Computed values

| Formula | Symmetry | System | Method | Remark | Result |
|---|---|---|---|---|---|
| FeRh2 | I4/mmm | - | DFT (r2SCAN) | - | shear modulus 104 GPa; Young's modulus of elasticity 270 GPa |
| MnTe2Ti | Pbcn | - | HSE06+D3 | - | theoretical energy gap 1.16 eV |
| CaAgBi | Pnma | start: HSE06 | G0W0 from HSE06 with spin-orbit coupling | - | G₀W₀ margin of the topological class 0.50 eV; E_inv (G0W0, negative for inverted bands) -0.50 eV; persistent inversion energy in the single-shot GW approximation -0.50 eV |
| B3Fe | P21/m | - | DFT (r2SCAN) | - | volume 7.2 Å3/atom |
| ErHOSe | P21/m | - | r²SCAN+rVV10 | 4f levels left out | theoretical energy gap 2.52 eV |
| CuLi16Nb2O41Si8Ti5 | P1 | - | DFT (r2SCAN) | - | shear modulus 52 GPa; Young's modulus of elasticity 132 GPa |
| BaNS4V3 | Pmmn | - | DFT (r2SCAN) | - | highest magnetic moment on any atom 1.55 μ_B; net magnetization 0.00 T; E(lowest non-FM order) − E(FM) -34 meV per magnetic atom |
| Cr2O7Tm2 | I41/a | bands: r2scan, kelvin: 600 | r²SCAN+DMFT on the frontier bands at 600 K | 4f moments left out | instantaneous on-site magnetic moment along a single axis from dynamical mean-field theory applied to the frontier bands 1.99 μ_B |
| La5O12Ti3 | P21/c | - | r²SCAN+U | - | formation energy -3.53 eV atom⁻¹ |
| FeGa2S5 | Pnnm | - | r²SCAN+rVV10 | - | ρ 3.91 g/cm3; energy relative to the most stable decomposition products 140 meV/atom; cohesion energy 3.88 eV atom⁻¹ |
| SbSc2Te3 | C2/m | - | r²SCAN+rVV10 | - | volume 29.7 Å3/atom |
| GeMn2Se5 | P-3 | - | r²SCAN+rVV10 | - | net magnetic moment μ 0.88 Bohr magnetons per atom |